Relaxed structures from a DFT study of an N vacancy near the interface of Al2SiO5 on GaN(0001)

They can include metastable forms and reference structures, such as a clean host or a free molecule. Learned potentials proposed many of the starting structures, and made any amorphous part.

A reaction's end (Al30Ga75H6N74O76Si15, charge +1), relaxed in r2SCAN:
276
Lattice="11.4785 0 0 -0.4415 11.47 0 0.5053 -0.5656 23.5528" pbc="T T T"
N 3.592 0.926 0.025
N 0.464 1.669 0.045
N 7.253 8.6 0.024
N 0.999 10.136 0.04
N 2.7 3.973 0.064
N 8.081 5.552 0.075
N 10.286 7.843 0.052
N 9.382 10.871 0.07
Ga 8.464 0.727 0.495
Ga 5.4 1.499 0.465
Ga 7.574 3.736 0.544
Ga 3.641 7.516 0.494
Ga 5.872 9.835 0.525
Ga 10.685 3.01 0.637
Ga 4.512 4.513 0.567
Ga 1.416 5.293 0.615
Ga 9.882 6.003 0.599
Ga 6.704 6.826 0.611
Ga 0.587 8.323 0.633
Ga 2.825 10.551 0.565
Ga 2.235 2.206 0.65
Ga 8.945 9.078 0.712
Ga -0.335 11.386 0.693
N 5.423 1.452 2.447
N 8.476 0.687 2.484
N 7.604 3.742 2.517
N 4.514 4.488 2.546
N 3.616 7.525 2.493
N 5.882 9.88 2.495
N 2.277 2.212 2.575
N 10.69 2.981 2.589
N 1.426 5.295 2.573
N 9.831 6.038 2.565
N 6.729 6.808 2.576
N 0.564 8.319 2.571
N 8.961 9.098 2.635
N 2.768 10.617 2.573
N -0.352 11.387 2.616
Ga 3.66 0.987 3.088
Ga 4.131 9.286 3.056
Ga 6.72 0.184 3.158
Ga 0.528 1.705 3.236
Ga 8.913 2.468 3.171
Ga 5.844 3.23 3.156
Ga 2.749 4.004 3.182
Ga 11.144 4.766 3.21
Ga 8.054 5.525 3.177
Ga 4.955 6.274 3.157
Ga 1.889 7.055 3.219
Ga 10.28 7.809 3.229
Ga 7.175 8.587 3.194
Ga 0.965 10.103 3.162
Ga 9.351 10.898 3.223
N 4.123 9.287 5.026
N 6.713 0.172 5.134
N 3.637 0.993 5.053
N 8.924 2.457 5.133
N 5.837 3.223 5.125
N 2.743 3.989 5.15
N 8.058 5.522 5.142
N 4.955 6.28 5.127
N 0.542 1.694 5.188
N 11.147 4.758 5.16
N 1.877 7.063 5.173
N 10.291 7.835 5.184
N 7.175 8.587 5.156
N 0.994 10.122 5.157
N 9.381 10.89 5.175
Ga 2.802 10.624 5.261
Ga 11.586 -0.08 5.846
Ga 8.486 0.684 5.795
Ga 5.387 1.456 5.776
Ga 2.305 2.214 5.8
Ga 10.686 2.977 5.786
Ga 7.602 3.733 5.767
Ga 4.511 4.503 5.766
Ga 1.432 5.271 5.794
Ga 9.827 6.04 5.781
Ga 6.717 6.791 5.764
Ga 3.65 7.553 5.774
Ga 0.578 8.344 5.843
Ga 8.941 9.099 5.797
Ga 5.844 9.845 5.77
H 3.988 10.898 6.708
H 3.375 10.771 7.188
N 8.484 0.674 7.748
N 5.306 1.419 7.744
N 10.686 2.977 7.739
N 7.582 3.72 7.724
N 4.494 4.503 7.724
N 1.434 5.278 7.745
N 9.838 6.053 7.725
N 6.702 6.793 7.719
N 3.639 7.57 7.736
N 11.595 -0.104 7.809
N 2.293 2.192 7.781
N 0.609 8.41 7.796
N 8.931 9.097 7.753
N 5.789 9.847 7.751
Ga 8.055 5.528 8.311
Ga 6.698 0.189 8.356
Ga 0.505 1.698 8.409
Ga 8.925 2.467 8.379
Ga 5.801 3.227 8.372
Ga 2.746 4.007 8.405
Ga 11.147 4.76 8.366
Ga 4.954 6.258 8.407
Ga 1.879 7.062 8.406
Ga 10.298 7.847 8.374
Ga 7.167 8.568 8.372
Ga 9.363 10.865 8.438
Ga 3.558 0.919 8.534
Ga 1.123 10.21 8.533
Ga 4.137 9.211 8.568
N 8.072 5.548 10.235
N 6.707 0.224 10.274
N 8.942 2.49 10.338
N 5.808 3.258 10.316
N 11.164 4.754 10.315
N 1.899 7.054 10.338
N 10.315 7.816 10.309
N 7.144 8.568 10.309
N 0.496 1.694 10.372
N 2.736 4.004 10.371
N 4.935 6.254 10.363
N 9.312 10.858 10.416
N 3.63 0.918 10.472
N 4.082 9.286 10.463
N 0.981 10.174 10.561
Ga 2.264 2.222 10.935
Ga 7.594 3.795 10.858
Ga 9.829 6.042 10.861
Ga 6.718 6.774 10.899
Ga 5.872 9.889 10.941
Ga 8.44 0.715 10.974
Ga 5.414 1.465 10.974
Ga 10.688 3.008 10.994
Ga 1.423 5.299 10.979
Ga 0.583 8.321 10.976
Ga 8.917 9.018 11.017
Ga 11.482 -0.061 11.084
Ga 4.498 4.5 11.065
Ga 3.634 7.491 11.161
Ga 2.805 10.584 11.197
H 9.008 8.65 12.495
O 6.027 10.403 12.628
O 7.568 3.838 12.704
O 9.786 5.686 12.705
O 6.829 6.409 12.682
O 8.351 1.094 12.839
O 5.457 1.822 12.822
O 2.217 2.107 12.785
O 0.975 8.164 12.782
O 11.082 0.381 12.927
O 11.085 3.162 12.896
O 4.155 4.159 12.928
O 1.175 5.449 12.876
O 3.572 7.045 12.927
O 3.335 10.384 12.936
Al 7.117 2.271 13.423
Al 0.598 1.789 13.547
Al 11.123 4.837 13.508
Al 8.186 5.438 13.515
Al 3.862 2.239 13.629
Al 2.14 6.649 13.819
Al 9.499 0.187 13.902
O 8.138 10.095 14.031
Si 6.451 10.093 14.117
Si 0.552 8.82 14.205
Al 6.339 7.048 14.29
Si 2.873 10.783 14.414
Si 4.271 4.766 14.463
O 10.489 8.879 14.475
O 1.327 10.21 14.455
O 8.115 7.037 14.624
O 5.924 8.659 14.609
O 3.457 0.883 14.651
O 8.776 4.478 14.873
O 5.558 5.598 14.856
Al 8.833 8.631 14.864
O 7.116 2.415 15.091
O 2.943 5.511 15.12
O 1.155 7.546 15.109
O 6.475 -0.271 15.183
O 0.781 1.749 15.218
O 4.083 3.252 15.152
O 11.199 5.254 15.282
O 9.725 0.767 15.476
O 3.551 10.278 15.875
Si 9.765 4.763 16.043
O 8.621 9.223 16.437
Al 0.092 6.763 16.455
Al 1.064 0.841 16.596
Si 6.674 2.452 16.584
Al 5.61 -0.359 16.671
Al 3.627 2.419 16.777
O 5.305 1.538 16.853
O 10.106 3.384 16.881
O 0.756 10.594 16.892
Al 9.493 1.382 17.021
O 1.774 3.523 17.001
Al 2.777 5.059 16.987
O 9.69 6.126 16.962
O 6.618 3.908 17.224
O 2.69 0.994 17.321
O 1.457 6.191 17.44
O 11.152 8.162 17.417
Al 2.653 10.654 17.42
O 7.774 1.613 17.529
Al 11.715 3.255 17.732
O 3.888 6.632 17.699
O 6.703 6.804 17.733
O 4.015 3.907 17.761
Si 8.139 9.708 17.844
O 6.524 10.134 17.764
O 11.305 1.403 17.901
Si 0.384 9.438 17.986
O 9.361 -0.273 18.236
Al 8.424 6.749 18.232
O 2.02 9.075 18.211
O 4.209 10.829 18.239
Si 5.316 6.916 18.529
Al 2.408 7.345 18.453
Al 5.573 4.097 18.597
O 8.43 8.455 18.846
O 11.317 4.111 19.199
Al 5.443 10.078 19.227
O 11.235 10.203 19.227
Al 10.74 0.156 19.259
O 8.814 5.316 19.27
O 4.958 8.316 19.301
Al 7.541 1.727 19.38
O 9.162 2.547 19.447
O 6.205 2.822 19.635
O 5.386 5.598 19.553
Si 9.745 4.096 19.671
O 7.098 0.078 19.956
O 2.072 6.985 20.059
O 10.676 0.905 20.91
O 5.363 10.03 21.091
O 1.751 -0.368 21.3
O 7.663 1.962 21.342
O 1.42 2.566 21.288
O 10.101 3.82 21.301
O 2.333 4.724 21.278
O 9.399 7.296 21.281
O 6.363 7.495 21.338
O 8.058 9.86 21.339
O 4.616 2.606 21.41
O 2.944 9.059 21.368
Al 9.431 2.143 21.54
Si 6.246 2.934 21.5
Al 0.458 4.229 21.531
O 6.713 4.475 21.489
Al 5.682 5.87 21.491
O 0.289 6.022 21.46
Si 2.424 6.349 21.485
O 4.059 6.677 21.506
Al 4.62 8.433 21.498
O 0.242 8.648 21.451
Si 6.771 10.807 21.47
Al 0.83 0.993 21.742
Al 7.944 8.138 21.668
Al 3.054 3.207 21.767
Si 10.881 7.312 21.845
Si 1.527 9.594 21.808
H 4.047 0.353 22.556
H 8.548 4.995 22.607
H 9.88 10.229 22.603
N 7.192 -0.341 23.245
N 9.465 1.933 23.435
N 6.321 2.696 23.409
N 2.316 6.516 23.356
N 11.695 4.168 23.496
N 5.489 5.708 23.516
N 4.641 8.733 23.494

A reaction's end (Al30Ga75H6N74O76Si15, charge +1), relaxed in r2SCAN under constraints:
276
Lattice="11.4785 0 0 -0.4415 11.47 0 0.5053 -0.5656 23.5528" pbc="T T T"
N 3.593 0.937 0.026
N 7.242 8.622 0.043
N 1.001 10.149 0.043
N 0.472 1.673 0.062
N 2.701 3.979 0.082
N 8.082 5.568 0.074
N 10.291 7.86 0.07
N 9.391 10.883 0.081
Ga 8.465 0.735 0.49
Ga 5.392 1.509 0.483
Ga 7.578 3.748 0.538
Ga 3.643 7.549 0.54
Ga 10.691 3.016 0.642
Ga 4.513 4.53 0.572
Ga 1.422 5.311 0.624
Ga 9.883 6.018 0.606
Ga 6.702 6.84 0.617
Ga 5.851 9.845 0.561
Ga 2.824 10.567 0.585
Ga 2.248 2.208 0.677
Ga 0.593 8.348 0.663
Ga 8.941 9.093 0.719
Ga -0.321 11.389 0.721
N 8.481 0.698 2.478
N 5.41 1.461 2.466
N 7.608 3.755 2.509
N 4.516 4.515 2.548
N 3.623 7.584 2.55
N 5.849 9.89 2.537
N 2.295 2.211 2.604
N 10.696 2.993 2.591
N 1.432 5.315 2.581
N 9.834 6.053 2.569
N 6.73 6.822 2.58
N 0.574 8.356 2.606
N 8.953 9.111 2.64
N 2.767 10.637 2.554
N -0.332 11.385 2.647
Ga 5.842 3.245 3.143
Ga 6.724 0.2 3.153
Ga 3.654 0.949 3.169
Ga 0.534 1.715 3.237
Ga 8.916 2.48 3.161
Ga 2.755 4.015 3.178
Ga 11.15 4.779 3.205
Ga 8.053 5.538 3.17
Ga 4.954 6.303 3.162
Ga 1.891 7.077 3.234
Ga 10.282 7.829 3.224
Ga 7.163 8.602 3.195
Ga 4.079 9.366 3.188
Ga 9.358 10.908 3.216
Ga 1.03 10.136 3.253
N 6.731 0.19 5.123
N 3.649 0.988 5.117
N 8.929 2.473 5.124
N 5.846 3.252 5.106
N 2.745 4.014 5.142
N 8.056 5.535 5.136
N 4.952 6.308 5.131
N 0.539 1.705 5.19
N 11.152 4.769 5.158
N 1.876 7.081 5.194
N 10.28 7.84 5.179
N 7.166 8.599 5.158
N 4.064 9.391 5.182
N 1.032 10.151 5.231
N 9.373 10.898 5.172
Ga 5.412 1.478 5.745
Ga 4.515 4.519 5.747
Ga 11.582 -0.078 5.808
Ga 8.489 0.702 5.776
Ga 2.31 2.237 5.78
Ga 10.69 2.987 5.776
Ga 7.605 3.746 5.752
Ga 1.436 5.285 5.788
Ga 9.824 6.041 5.761
Ga 6.716 6.804 5.757
Ga 3.653 7.588 5.781
Ga 0.564 8.363 5.817
Ga 8.934 9.106 5.78
Ga 5.842 9.877 5.763
Ga 2.795 10.723 5.909
N 8.479 0.695 7.733
N 5.387 1.453 7.696
N 10.692 2.972 7.732
N 7.593 3.72 7.711
N 4.5 4.485 7.707
N 1.439 5.273 7.744
N 9.821 6.008 7.711
N 6.708 6.788 7.722
N 3.663 7.528 7.745
N 8.953 9.09 7.748
N 5.887 9.86 7.734
N 11.522 -0.079 7.79
N 2.292 2.203 7.755
N 0.532 8.33 7.785
Ga 3.612 0.827 8.234
Ga 6.708 0.208 8.344
Ga 5.816 3.225 8.348
Ga 8.046 5.506 8.306
Ga 0.521 1.708 8.392
Ga 8.933 2.477 8.371
Ga 2.754 3.987 8.386
Ga 11.155 4.747 8.356
Ga 4.965 6.21 8.402
Ga 1.887 7.035 8.407
Ga 10.24 7.764 8.364
Ga 7.218 8.545 8.372
H 2.543 9.896 8.404
Ga 9.282 10.881 8.432
Ga 4.377 9.085 8.538
Ga 0.604 10.046 8.622
H 2.394 9.293 8.904
N 8.066 5.527 10.232
N 6.709 0.209 10.264
N 3.618 0.841 10.281
N 8.945 2.481 10.334
N 5.803 3.238 10.293
N 11.169 4.742 10.307
N 1.901 7.039 10.341
N 10.298 7.785 10.304
N 7.152 8.549 10.314
N 0.488 1.672 10.352
N 2.741 3.974 10.354
N 4.938 6.229 10.363
N 4.127 9.259 10.421
N 9.289 10.847 10.409
N 0.913 10.142 10.545
Ga 2.291 2.157 10.843
Ga 5.373 1.436 10.896
Ga 7.584 3.773 10.853
Ga 9.82 6.008 10.863
Ga 6.717 6.753 10.902
Ga 8.426 0.716 10.976
Ga 10.696 2.997 10.982
Ga 1.435 5.266 10.976
Ga 0.561 8.263 11.001
Ga 8.917 9.002 11.024
Ga 5.891 9.883 10.953
Ga 11.443 -0.051 11.1
Ga 4.497 4.472 11.054
Ga 2.816 10.567 11.11
Ga 3.645 7.476 11.155
H 9.05 8.662 12.502
O 6.005 10.387 12.643
O 2.235 2.053 12.708
O 7.549 3.821 12.697
O 9.783 5.658 12.705
O 6.836 6.402 12.686
O 8.338 1.082 12.839
O 5.431 1.798 12.756
O 0.956 8.14 12.788
O 11.071 0.373 12.926
O 11.104 3.147 12.88
O 4.149 4.145 12.919
O 1.183 5.434 12.872
O 3.568 7.05 12.923
O 3.286 10.362 12.864
Al 7.081 2.249 13.4
Al 0.624 1.774 13.514
Al 11.13 4.818 13.505
Al 8.181 5.414 13.518
Al 3.856 2.222 13.593
Al 2.147 6.632 13.823
Al 9.487 0.186 13.911
O 8.141 10.082 14.023
Si 6.455 10.078 14.125
Si 0.546 8.799 14.213
Al 6.343 7.031 14.299
O 1.321 10.192 14.432
Si 2.869 10.759 14.365
Si 4.272 4.741 14.459
O 10.485 8.855 14.489
O 3.467 0.855 14.597
O 8.119 7.022 14.63
O 5.934 8.643 14.62
O 5.56 5.575 14.846
O 8.765 4.456 14.875
Al 8.828 8.619 14.877
O 7.068 2.406 15.067
O 4.069 3.225 15.133
O 2.949 5.497 15.115
O 1.159 7.529 15.111
O 6.488 -0.28 15.185
O 0.806 1.736 15.183
O 11.195 5.239 15.275
O 9.731 0.765 15.481
O 3.549 10.259 15.832
Si 9.761 4.748 16.038
O 8.614 9.241 16.436
Al 0.087 6.748 16.46
Al 1.055 0.825 16.57
Si 6.663 2.446 16.573
Al 5.608 -0.362 16.665
O 5.296 1.53 16.849
Al 3.615 2.417 16.775
O 10.111 3.367 16.867
O 0.745 10.577 16.867
Al 9.492 1.381 17.029
O 1.784 3.51 16.99
Al 2.782 5.057 16.989
O 9.689 6.112 16.957
O 6.613 3.904 17.212
O 2.687 0.974 17.282
O 1.457 6.181 17.439
O 11.143 8.151 17.413
Al 2.648 10.633 17.38
O 7.768 1.614 17.518
Al 0.243 3.246 17.721
O 3.886 6.623 17.694
O 6.704 6.798 17.726
O 4.019 3.904 17.753
O 6.525 10.142 17.771
O 11.314 1.395 17.888
Si 8.137 9.713 17.851
Si 0.38 9.429 17.974
O 9.361 -0.267 18.245
Al 8.424 6.745 18.234
O 2.016 9.062 18.188
O 4.197 10.81 18.212
Si 5.316 6.915 18.524
Al 2.408 7.337 18.456
Al 5.576 4.102 18.593
O 8.434 8.453 18.84
O 11.317 4.118 19.17
Al 5.429 10.076 19.224
O 11.241 10.201 19.215
Al 10.749 0.156 19.262
O 8.818 5.317 19.273
O 4.957 8.316 19.283
Al 7.54 1.735 19.381
O 9.168 2.548 19.431
O 6.207 2.834 19.636
O 5.386 5.601 19.551
Si 9.755 4.096 19.662
O 7.083 0.093 19.964
O 2.066 6.978 20.061
O 10.684 0.909 20.91
O 5.351 10.033 21.087
O 1.75 -0.361 21.301
O 7.67 1.984 21.34
O 1.419 2.576 21.305
O 10.116 3.819 21.29
O 2.329 4.737 21.307
O 9.392 7.309 21.306
O 6.359 7.508 21.346
O 8.047 9.871 21.34
O 4.615 2.622 21.412
O 2.934 9.054 21.366
Al 9.439 2.147 21.541
Si 6.246 2.946 21.506
O 6.703 4.49 21.501
Al 5.674 5.886 21.502
O 0.284 6.033 21.476
Si 2.423 6.365 21.499
O 4.056 6.688 21.508
Al 4.612 8.444 21.526
O 0.235 8.66 21.457
Si 6.758 10.814 21.475
Al 0.462 4.241 21.561
Al 7.936 8.153 21.688
Al 0.835 1 21.757
Al 3.054 3.216 21.786
Si 1.524 9.603 21.816
Si 10.878 7.327 21.862
H 4.047 0.369 22.558
H 8.551 5.018 22.606
H 9.907 10.239 22.615
N 7.184 -0.331 23.253
N 9.472 1.943 23.434
N 6.321 2.706 23.414
N 2.32 6.536 23.378
N 11.697 4.18 23.511
N 5.48 5.731 23.534
N 4.635 8.749 23.497

A reaction's end (Al30Ga75H6N74O76Si15, charge +1), relaxed in r2SCAN:
276
Lattice="11.4785 0 0 -0.4415 11.47 0 0.5053 -0.5656 23.5528" pbc="T T T"
N 3.594 0.942 0.02
N 7.245 8.621 0.038
N 1.001 10.151 0.039
N 0.468 1.677 0.052
N 2.701 3.986 0.071
N 8.082 5.571 0.075
N 10.289 7.861 0.064
N 9.388 10.884 0.079
Ga 8.466 0.737 0.493
Ga 5.4 1.513 0.468
Ga 7.579 3.751 0.538
Ga 3.643 7.546 0.524
Ga 5.858 9.847 0.549
Ga 10.689 3.019 0.639
Ga 4.513 4.532 0.566
Ga 1.419 5.311 0.618
Ga 9.883 6.019 0.603
Ga 6.703 6.843 0.617
Ga 2.825 10.569 0.57
Ga 2.241 2.216 0.658
Ga 0.591 8.346 0.65
Ga 8.942 9.094 0.721
Ga -0.326 11.394 0.709
N 5.427 1.468 2.448
N 8.484 0.697 2.483
N 7.613 3.759 2.509
N 4.517 4.516 2.543
N 3.62 7.575 2.532
N 5.857 9.893 2.525
N 2.769 10.642 2.55
N 2.286 2.224 2.583
N 10.696 2.992 2.59
N 1.429 5.316 2.575
N 9.835 6.054 2.568
N 6.73 6.827 2.582
N 0.569 8.35 2.592
N 8.953 9.113 2.644
N -0.337 11.39 2.634
Ga 3.665 0.98 3.109
Ga 5.848 3.253 3.139
Ga 4.092 9.351 3.143
Ga 6.726 0.199 3.155
Ga 0.535 1.714 3.234
Ga 8.918 2.48 3.165
Ga 2.755 4.022 3.172
Ga 11.148 4.779 3.206
Ga 8.055 5.542 3.172
Ga 4.954 6.304 3.161
Ga 1.889 7.076 3.227
Ga 10.28 7.828 3.228
Ga 7.163 8.607 3.204
Ga 1.011 10.13 3.214
Ga 9.361 10.908 3.225
N 3.667 1.032 5.049
N 6.73 0.186 5.13
N 8.932 2.467 5.129
N 5.853 3.262 5.104
N 2.748 4.02 5.137
N 8.056 5.542 5.137
N 4.949 6.313 5.129
N 4.071 9.371 5.142
N 0.549 1.696 5.191
N 11.148 4.764 5.159
N 1.871 7.077 5.183
N 10.279 7.843 5.183
N 7.156 8.609 5.169
N 1.023 10.139 5.199
N 9.387 10.895 5.183
Ga 2.801 10.727 5.61
Ga 5.423 1.49 5.735
Ga 11.596 -0.087 5.837
Ga 8.496 0.693 5.788
Ga 2.316 2.245 5.767
Ga 10.694 2.979 5.78
Ga 7.614 3.751 5.754
Ga 4.518 4.525 5.752
Ga 1.432 5.283 5.788
Ga 9.825 6.043 5.771
Ga 6.713 6.808 5.764
Ga 3.64 7.578 5.791
Ga 0.564 8.35 5.832
Ga 8.929 9.104 5.796
Ga 5.825 9.877 5.791
H 2.971 11.235 7.233
N 8.503 0.665 7.744
N 5.427 1.484 7.694
N 2.295 2.225 7.75
N 10.702 2.947 7.736
N 7.614 3.727 7.712
N 4.504 4.493 7.712
N 1.425 5.262 7.741
N 9.823 6.012 7.718
N 6.698 6.791 7.723
N 3.631 7.512 7.746
N 11.625 -0.141 7.819
N 0.529 8.306 7.789
N 8.914 9.085 7.759
N 5.75 9.861 7.763
Ga 6.715 0.185 8.349
Ga 3.685 1.052 8.346
Ga 8.049 5.522 8.31
Ga 0.529 1.676 8.401
Ga 8.938 2.459 8.375
Ga 5.846 3.261 8.357
Ga 2.75 4.017 8.392
Ga 11.146 4.735 8.36
Ga 4.952 6.239 8.407
Ga 1.868 7.026 8.412
Ga 10.236 7.783 8.376
Ga 7.142 8.569 8.374
Ga 9.351 10.852 8.44
H 2.54 9.898 8.482
Ga 4.117 9.159 8.56
Ga 0.871 10.006 8.623
N 8.063 5.525 10.236
N 6.706 0.2 10.266
N 3.624 0.849 10.294
N 8.943 2.471 10.336
N 5.806 3.236 10.301
N 11.164 4.73 10.311
N 1.893 7.025 10.348
N 10.296 7.782 10.316
N 7.139 8.549 10.312
N 0.494 1.66 10.36
N 2.74 3.971 10.36
N 4.933 6.226 10.367
N 9.3 10.837 10.415
N 4.098 9.243 10.469
N 0.932 10.124 10.591
Ga 5.393 1.433 10.923
Ga 2.28 2.165 10.869
Ga 7.591 3.772 10.858
Ga 9.819 6.005 10.866
Ga 6.713 6.754 10.901
Ga 5.866 9.867 10.946
Ga 8.43 0.699 10.975
Ga 10.694 2.984 10.986
Ga 1.427 5.261 10.982
Ga 0.56 8.256 11.015
Ga 8.905 8.995 11.023
Ga 11.458 -0.078 11.098
Ga 4.498 4.473 11.06
Ga 2.802 10.543 11.134
Ga 3.637 7.464 11.168
H 9.012 8.645 12.502
O 6.025 10.389 12.631
O 2.24 2.044 12.725
O 7.553 3.819 12.702
O 9.783 5.652 12.708
O 6.834 6.398 12.686
O 8.342 1.08 12.837
O 5.433 1.797 12.774
O 0.976 8.12 12.806
O 11.075 0.365 12.927
O 11.103 3.138 12.884
O 4.147 4.143 12.923
O 1.179 5.422 12.878
O 3.569 7.03 12.935
O 3.312 10.439 12.887
Al 7.091 2.247 13.407
Al 0.62 1.764 13.523
Al 11.127 4.809 13.509
Al 8.18 5.416 13.52
Al 3.859 2.228 13.611
Al 2.133 6.635 13.823
Al 9.492 0.184 13.908
O 8.141 10.086 14.031
Si 6.455 10.082 14.118
Si 0.553 8.801 14.221
Al 6.342 7.037 14.295
O 1.335 10.191 14.435
Si 2.872 10.787 14.389
Si 4.267 4.754 14.459
O 10.489 8.87 14.476
O 3.454 0.884 14.649
O 8.119 7.026 14.627
O 5.929 8.648 14.613
O 5.555 5.586 14.849
O 8.762 4.46 14.88
Al 8.833 8.622 14.869
O 7.077 2.406 15.073
O 4.079 3.24 15.142
O 2.94 5.498 15.12
O 1.155 7.531 15.127
O 6.48 -0.277 15.178
O 0.799 1.731 15.192
O 11.193 5.237 15.278
O 9.725 0.771 15.477
O 3.552 10.272 15.848
Si 9.76 4.751 16.042
O 8.624 9.229 16.437
Al 0.085 6.747 16.469
Al 1.061 0.833 16.585
Si 6.665 2.449 16.576
Al 5.611 -0.363 16.665
Al 3.621 2.409 16.77
O 5.3 1.53 16.852
O 10.106 3.371 16.877
O 0.749 10.582 16.871
Al 9.492 1.384 17.026
O 1.774 3.509 16.991
Al 2.776 5.05 16.988
O 9.691 6.116 16.96
O 6.61 3.906 17.214
O 2.686 0.98 17.31
O 1.454 6.177 17.448
O 11.147 8.153 17.422
Al 2.653 10.641 17.397
O 7.77 1.617 17.521
Al 0.238 3.249 17.73
O 3.885 6.626 17.696
O 6.703 6.802 17.728
O 4.012 3.899 17.756
Si 8.141 9.711 17.846
O 6.528 10.14 17.763
O 11.31 1.399 17.894
Si 0.383 9.433 17.977
O 9.362 -0.269 18.239
Al 8.423 6.749 18.234
O 2.018 9.067 18.194
O 4.206 10.816 18.221
Si 5.315 6.916 18.524
Al 2.407 7.338 18.454
Al 5.57 4.1 18.593
O 8.431 8.456 18.843
O 11.316 4.118 19.184
Al 5.439 10.077 19.223
O 11.242 10.205 19.218
Al 10.746 0.157 19.261
O 8.816 5.32 19.273
O 4.96 8.317 19.289
Al 7.541 1.735 19.38
O 9.165 2.55 19.439
O 6.208 2.834 19.635
O 5.384 5.601 19.55
Si 9.749 4.1 19.667
O 7.093 0.089 19.958
O 2.067 6.989 20.062
O 10.68 0.91 20.909
O 5.359 10.036 21.086
O 1.75 -0.359 21.297
O 7.666 1.978 21.34
O 1.419 2.578 21.297
O 10.108 3.823 21.296
O 2.328 4.74 21.294
O 9.393 7.308 21.298
O 6.362 7.508 21.343
O 8.055 9.872 21.339
O 4.616 2.626 21.409
O 2.938 9.062 21.366
Al 9.435 2.148 21.539
Si 6.247 2.948 21.501
Al 0.458 4.242 21.548
O 6.709 4.491 21.495
Al 5.678 5.885 21.496
O 0.281 6.034 21.47
Si 2.425 6.365 21.494
O 4.058 6.688 21.505
Al 4.616 8.445 21.514
O 0.236 8.66 21.454
Si 6.766 10.816 21.471
Al 0.833 1.002 21.748
Al 7.939 8.152 21.682
Al 3.054 3.221 21.774
Si 1.525 9.605 21.81
Si 10.878 7.327 21.856
H 4.049 0.373 22.551
H 8.55 5.019 22.607
H 9.897 10.239 22.612
N 7.189 -0.331 23.248
N 9.469 1.944 23.434
N 6.322 2.711 23.409
N 2.319 6.536 23.369
N 11.696 4.181 23.504
N 5.484 5.731 23.528
N 4.638 8.75 23.493
